DFT results

Mg4Be3Si3O13 (P-43n); r2SCAN+rVV10; magnetic moment: 0.0 μB per atom
Li2PtN (P6/mmm); r2SCAN+rVV10; magnetic moment: 0.0 μB per atom
tetragonal sodium indium selenide (NaInSe<sub>2</sub>) (No. 122); r²SCAN; computed band gap: 2.0 eV
hexagonal Li-Ga compound LiGa<sub>2</sub> (No. 191); GGA-PBE; volume: 17 Å³ per atom
orthorhombic lithium scandium arsenide (LiScAs) (No. 62), NM calculation; r²SCAN; computed band gap: 0.0 eV
vacancy-ordered double perovskite dipotassium hexachloropalladate; r²SCAN; magnetic moment: 0.0 μB per atom
orthorhombic Ca-Ni-Au compound Ca<sub>4</sub>NiAu (No. 26); r²SCAN; magnetic moment: 0.0 μB per atom
BaGeTe2 (R-3m, #166); r²SCAN; density: 5.50 g/cm³; energy above competing phases: 193 meV/atom; cohesive energy: 3.54 eV/atom
Ba2OTe (P4/nmm), gap: HSE06, wavelength: 589, thickness: 500; HSE06 (with r2SCAN's spin-orbit coupling added); computed band gap with spin-orbit coupling: 2.42 eV; computed excess of the least direct gap over the band gap with spin-orbit coupling: 0.00 eV; vs experiment: optical gap = 3.0 eV (approximate value)
tetragonal potassium indium oxide (KInO<sub>2</sub>) (No. 122); r²SCAN; magnetic moment: 0.0 μB per atom
hexagonal Mo<sub>3</sub>Zr<sub>3</sub>Si<sub>2</sub>P (No. 189); GGA-PBE; magnetic moment: 0.0 μB per atom
orthorhombic potassium palladium thallium arsenide (KPdTlAs<sub>2</sub>) (No. 63); r2SCAN+rVV10; computed band gap: 0.2 eV